First-principles data

Ba2TiPoO6 (R-3) was studied in r2SCAN meta-GGA, where its theoretical density equals 7.05 g/cc and its energy of cohesion equals 5.46 eV atom⁻¹.

Within r2SCAN meta-GGA, Ba(N3)Cl (P21/m) is found to have a theoretical density of 3.67 g/cc, an energy relative to the most stable decomposition products of 17 meV/atom and an energy of cohesion of 4.62 eV atom⁻¹.

Within r2SCAN+rVV10, rubidium peroxide (Rb2O2) (P-62m) is found to have a theoretical density of 4.13 g/cc, an energy relative to the most stable decomposition products of 28 meV/atom and an energy of cohesion of 3.00 eV atom⁻¹. Measurements on Rb2O2 (Immm) find a density of 3.8 g/cm³.

Ba2HfTiO6 (Amm2) was studied in r2SCAN meta-GGA, where its theoretical density equals 7.13 g/cc, its energy relative to the most stable decomposition products equals 3 meV/atom and its energy of cohesion equals 6.74 eV atom⁻¹.

Na4CdO3 (Imm2) was studied in r2SCAN meta-GGA, where its theoretical density equals 3.49 g/cc, its energy relative to the most stable decomposition products equals 18 meV/atom and its energy of cohesion equals 3.08 eV atom⁻¹.

Ra4PtGa2 (P-3m1) was studied in r2SCAN meta-GGA, where its theoretical density equals 6.48 g/cc, its energy relative to the most stable decomposition products equals 7 meV/atom, its energy of cohesion equals 2.94 eV atom⁻¹ and its total DOS at the Fermi energy equals 0.38 per eV per atom.

Rb5W2ReO12 (P21/m) was studied in r2SCAN meta-GGA, where its theoretical density equals 4.31 g/cc and its energy of cohesion equals 5.31 eV atom⁻¹.

LuYHg2 (Fm-3m) was studied in DFT (PBE), where its theoretical density equals 10.97 g/cc, its energy relative to the most stable decomposition products equals 0 meV/atom, its energy of cohesion equals 2.67 eV atom⁻¹ and its total DOS at the Fermi energy equals 0.77 per eV per atom.

Within r2SCAN+U, Cr5O12 (R-3) is found to have a theoretical density of 3.02 g/cc and an energy relative to the most stable decomposition products of -7 meV/atom.

SrPtSb-type BaPtAs was studied in r2SCAN meta-GGA, where its theoretical density equals 8.65 g/cc, its energy relative to the most stable decomposition products equals 21 meV/atom, its energy of cohesion equals 4.66 eV atom⁻¹ and its total DOS at the Fermi energy equals 0.55 per eV per atom.

CaAl2S4 (I-4) was studied in r2SCAN meta-GGA, where its theoretical density equals 2.27 g/cc and its energy relative to the most stable decomposition products equals 48 meV/atom.

Tc4H3 (Fd-3m) was studied in r2SCAN meta-GGA, where its theoretical density equals 10.25 g/cc, its energy of cohesion equals 4.50 eV atom⁻¹ and its total DOS at the Fermi energy equals 0.648 per eV per atom.